Calculated properties

- ordered AlAs0.5P0.5 [P-4m2, No. 115]: PET-OMat-S (machine-learned potential) E_mix (ref. AlP and AlAs, both F-43m) 6.664 meV per atom